DFT results

| Crystal | Case | Theory | Remark | Result |
|---|---|---|---|---|
| bare (111)-oriented platinum surface | ordered monolayer of the phosphonic acid C6H7O3P (R-PO(OH)2 → RPO3H* + ½ H2, R = phenyl), 4.28 molecules/nm², 2 per cell | r²SCAN+rVV10 on rev-vdW-DF2 geometries | this kind of calculation missed its lab check; such changes were mostly too negative | change in work function after coating (Δφ) -2.17 eV |
| bare (111)-oriented rhodium surface | ordered monolayer of the phosphonic acid C7H9O3P (R-PO(OH)2 → RPO3H* + ½ H2, R = benzyl), 4.02 molecules/nm², 2 per cell | r²SCAN+rVV10 on rev-vdW-DF2 geometries | this kind of calculation missed its lab check; such changes were mostly too negative | change in work function after coating (Δφ) -1.58 eV |
| clean NiAl(110) surface | ordered monolayer of the phosphonic acid C18H39O3P (R-PO(OH)2 → RPO3* + H2, R = octadecyl), 4.33 molecules/nm², 1 per cell | optB88-vdW on rev-vdW-DF2 geometries | this kind of calculation missed its lab check; such changes were mostly too negative; noisy by about 0.05 eV | change in work function after coating (Δφ) -1.98 eV |
| bare (110)-oriented tantalum surface | ordered monolayer of the carboxylic acid C13H10O2 (R-COOH → RCOO* + ½ H2, R = biphenyl-4-yl), 4.35 molecules/nm², 2 per cell | optB88-vdW on rev-vdW-DF2 geometries | this kind of calculation missed its lab check; such changes were mostly too negative; noisy by about 0.05 eV; a carboxylate has bent over, and binds through its carbon too | change in work function after coating (Δφ) -1.15 eV |
| bare La₂O₃(0001) in its hexagonal polymorph | ordered monolayer of the carboxylic acid C11H5F17O2 (R-COOH → RCOO* + H*, R = 1H,1H,2H,2H-perfluorodecyl, H* on a surface anion), 2.49 molecules/nm², 1 per cell | BEEF-vdW on rev-vdW-DF2 geometries | this kind of calculation missed its lab check; such changes were mostly too negative; includes a rearrangement of the surface | coating-induced vacuum level shift without band bending 0.52 eV |
| clean ZrN(100) surface | ordered monolayer of the amine C12H27N (R-NH2 → RNH2*, R = dodecyl), 4.77 molecules/nm², 1 per cell | r²SCAN+rVV10 on rev-vdW-DF2 geometries | this kind of calculation missed its lab check; such changes were mostly too negative | change in work function after coating (Δφ) -1.38 eV |
| clean RuO₂(110) surface | ordered monolayer of the phosphonic acid C12H27O3P (R-PO(OH)2 → RPO3H* + H*, R = dodecyl, H* on a surface anion), 2.55 molecules/nm², 1 per cell | rev-vdW-DF2 | this kind of calculation missed its lab check; r2SCAN+rVV10's magnetism here may be an artefact; such changes were mostly too negative; without spin, though the layer may be magnetic | change in work function after coating (Δφ) -0.99 eV |
| bare RuAl(110) | ordered monolayer of the carboxylic acid C11H5F17O2 (R-COOH → RCOO* + ½ H2, R = 1H,1H,2H,2H-perfluorodecyl), 2.28 molecules per nm², 2 per cell | rev-vdW-DF2 | this kind of calculation missed its lab check; r2SCAN+rVV10's magnetism here may be an artefact; such changes were mostly too negative | change in work function after coating (Δφ) -0.45 eV |
| bare WC(0001), ending in W | ordered monolayer of the amine C18H39N (R-NH2 → RNH2*, R = octadecyl), 3.9 molecules per nm², 2 per cell | optB88-vdW on rev-vdW-DF2 geometries | this kind of calculation missed its lab check; such changes were mostly too negative; noisy by about 0.05 eV | change in work function after coating (Δφ) -2.54 eV |
| clean GaN(101̄0) surface | ordered monolayer of the sulfonic acid C12H26O3S (R-SO3H → RSO3* + H*, R = dodecyl, H* on a surface anion), 3.04 molecules/nm², 1 per cell | optB88-vdW on rev-vdW-DF2 geometries | this kind of calculation missed its lab check; such changes were mostly too negative | coating-induced vacuum level shift without band bending -0.39 eV |
| pristine (101̄0) surface of wurtzite ZnO | ordered monolayer of the sulfonic acid C18H38O3S (R-SO3H → RSO3* + H*, R = octadecyl, H* on a surface anion), 3.98 molecules/nm², 2 per cell | rev-vdW-DF2 | this kind of calculation missed its lab check; such changes were mostly too negative | coating-induced vacuum level shift without band bending -0.12 eV |
| bare Ru(0001) | ordered monolayer of the thiol C18H38S (R-SH → RS* + ½ H2, R = octadecyl), 3.97 molecules per nm², 1 per cell | rev-vdW-DF2 | this kind of calculation missed its lab check; such changes were mostly too negative | change in work function after coating (Δφ) -1.54 eV |
| bare (111)-oriented palladium surface | ordered monolayer of the phosphonic acid C8H19O3P (R-PO(OH)2 → RPO3H* + ½ H2, R = octyl), 5.09 molecules/nm², 1 per cell | r²SCAN+rVV10 on rev-vdW-DF2 geometries | this kind of calculation missed its lab check; r2SCAN+rVV10's magnetism here may be an artefact; such changes were mostly too negative | change in work function after coating (Δφ) -1.53 eV |
| bare (0001)-oriented titanium surface | ordered monolayer of the phosphonic acid C4H11O3P (R-PO(OH)2 → RPO3H* + ½ H2, R = butyl), 3.85 molecules/nm², 2 per cell | rev-vdW-DF2 | this kind of calculation missed its lab check; r2SCAN+rVV10's magnetism here may be an artefact; such changes were mostly too negative; without spin, though the layer may be magnetic | change in work function after coating (Δφ) -2.00 eV |
| bare (100)-oriented copper surface | ordered monolayer of the carboxylic acid C12H25NO2 (R-COOH → RCOO* + ½ H2, R = 11-aminoundecyl), 5.26 molecules/nm², 2 per cell | optB88-vdW on rev-vdW-DF2 geometries | this kind of calculation missed its lab check; such changes were mostly too negative; noisy by about 0.05 eV | change in work function after coating (Δφ) -1.72 eV |
| bare rutile SnO2(110) | ordered monolayer of the sulfonic acid C6H6O3S (R-SO3H → RSO3* + H*, R = phenyl, H* on a surface anion), 2.33 molecules per nm², 1 per cell | rev-vdW-DF2 | this kind of calculation missed its lab check; sensitive to the slab's thickness; such changes were mostly too negative | coating-induced vacuum level shift without band bending -1.42 eV |
| (0001) face of 4H-SiC fully covered with OH, one on each surface Si atom | ordered monolayer of the silanetriol C7H10O3Si (O-H* + R-Si(OH)3 → O-Si(OH)2R* + H2O, R = benzyl), 4.88 molecules/nm², 2 per cell | optB88-vdW on rev-vdW-DF2 geometries | this kind of calculation missed its lab check; on the hexagonally stacked one of this polytype's two terraces; such changes were mostly too negative; the silanes aren't cross-linked; the uncoated slab has two close forms, which differ in work function | coating-induced vacuum level shift without band bending 0.09 eV |
| bare (111)-oriented iridium surface | ordered monolayer of the phosphonic acid C18H39O3P (R-PO(OH)2 → RPO3* + H2, R = octadecyl), 5.24 molecules/nm², 1 per cell | optB88-vdW on rev-vdW-DF2 geometries | this kind of calculation missed its lab check; such changes were mostly too negative; noisy by about 0.05 eV | change in work function after coating (Δφ) -1.97 eV |
| bare Re(0001) | ordered monolayer of the phosphonic acid C6H7O3P (R-PO(OH)2 → RPO3H* + ½ H2, R = phenyl), 4.36 molecules per nm², 2 per cell | r²SCAN+rVV10 on rev-vdW-DF2 geometries | this kind of calculation missed its lab check; such changes were mostly too negative | change in work function after coating (Δφ) -2.78 eV |
| clean AlN(101̄0) surface | ordered monolayer of the sulfonic acid C4H10O3S (R-SO3H → RSO3* + H*, R = butyl, H* on a surface anion), 3.24 molecules/nm², 1 per cell | r²SCAN+rVV10 on rev-vdW-DF2 geometries | this kind of calculation missed its lab check; such changes were mostly too negative | coating-induced vacuum level shift without band bending -0.68 eV |
| unpassivated (110) face of rutile-structured GeO₂ | ordered monolayer of the alcohol C4H10O (R-OH → RO* + H*, R = butyl, H* on a surface anion), 2.8 molecules/nm², 1 per cell | BEEF-vdW on rev-vdW-DF2 geometries | this kind of calculation missed its lab check; sensitive to the slab's thickness; such changes were mostly too negative | coating-induced vacuum level shift without band bending -1.60 eV |
| clean MgO(100) surface | ordered monolayer of the amine C18H39N (R-NH2 → RNH2*, R = octadecyl), 3.79 molecules/nm², 1 per cell | rev-vdW-DF2 | this kind of calculation missed its lab check; such changes were mostly too negative | coating-induced vacuum level shift without band bending -1.29 eV |
| bare (0001) surface of α-Al₂O₃ | ordered monolayer of the phosphonic acid C7H9O3P (R-PO(OH)2 → RPO3H* + H*, R = benzyl, H* on a surface anion), 2.56 molecules/nm², 1 per cell | BEEF-vdW on rev-vdW-DF2 geometries | this kind of calculation missed its lab check; such changes were mostly too negative; protons moved, so the layer isn't quite the equation's product; includes a rearrangement of the surface | coating-induced vacuum level shift without band bending -0.10 eV |
| bare (111)-oriented gold surface | ordered monolayer of the phosphonic acid C6H2F5O3P (R-PO(OH)2 → RPO3H* + ½ H2, R = pentafluorophenyl), 3.92 molecules/nm², 2 per cell | BEEF-vdW on rev-vdW-DF2 geometries | this kind of calculation missed its lab check; such changes were mostly too negative; without the herringbone reconstruction | change in work function after coating (Δφ) 0.85 eV |
| bare β-Ga2O3(010) | ordered monolayer of the thiol C18H38S (R-SH → RS* + H*, R = octadecyl, H* on a surface anion), 4.37 molecules per nm², 3 per cell | r²SCAN+rVV10 on rev-vdW-DF2 geometries | this kind of calculation missed its lab check; such changes were mostly too negative | coating-induced vacuum level shift without band bending -1.58 eV |
| bare CoSi2(111), ending in a Si-Co-Si trilayer | ordered monolayer of the carboxylic acid C9H18O2 (R-COOH → RCOO* + ½ H2, R = octyl), 4.1 molecules/nm², 2 per cell | BEEF-vdW on rev-vdW-DF2 geometries | this kind of calculation missed its lab check; such changes were mostly too negative | change in work function after coating (Δφ) -2.56 eV |
| H-terminated Si(110) (one H per surface Si atom) | ordered monolayer of the alkene C14H28 (Si-H* + R-CH=CH2 → Si-CH2CH2R*, R = dodecyl), 4.79 molecules/nm², 2 per cell | BEEF-vdW on rev-vdW-DF2 geometries | this kind of calculation missed its lab check; such changes were mostly too negative | coating-induced vacuum level shift without band bending -0.71 eV |
| bare tetragonal SrTiO3(001), TiO2-ended | ordered monolayer of the phosphonic acid C4H11O3P (R-PO(OH)2 → RPO3H* + H*, R = butyl, H* on a surface anion), 3.3 molecules/nm², 1 per cell | rev-vdW-DF2 | this kind of calculation missed its lab check; such changes were mostly too negative | coating-induced vacuum level shift without band bending -0.89 eV |
| bare (111)-oriented aluminum surface | ordered monolayer of the thiol C6HF5S (R-SH → RS* + ½ H2, R = pentafluorophenyl), 3.63 molecules/nm², 2 per cell | BEEF-vdW on rev-vdW-DF2 geometries | this kind of calculation missed its lab check; such changes were mostly too negative; a thicker slab binds a little more weakly | change in work function after coating (Δφ) 0.99 eV |
| bare (111)-oriented nickel surface | ordered monolayer of the phosphonic acid C11H23O3P (R-PO(OH)2 → RPO3H* + ½ H2, R = undec-10-enyl), 3.85 molecules/nm², 1 per cell | r²SCAN+rVV10 on rev-vdW-DF2 geometries | this kind of calculation missed its lab check; such changes were mostly too negative | change in work function after coating (Δφ) -0.79 eV |
| diamond(111) surface whose top C atoms each carry one H | ordered monolayer of the alkene C6H12 (C-H* + R-CH=CH2 → C-CH2CH2R*, R = butyl), 3.65 molecules/nm², 1 per cell | rev-vdW-DF2 | this kind of calculation missed its lab check; such changes were mostly too negative | coating-induced vacuum level shift without band bending -0.29 eV |
| bare TiN(100) | ordered monolayer of the sulfonic acid C10H5F17O3S (R-SO3H → RSO3* + ½ H2, R = 1H,1H,2H,2H-perfluorodecyl), 3.2 molecules per nm², 2 per cell | r²SCAN+rVV10 on rev-vdW-DF2 geometries | this kind of calculation missed its lab check; such changes were mostly too negative | change in work function after coating (Δφ) 2.30 eV |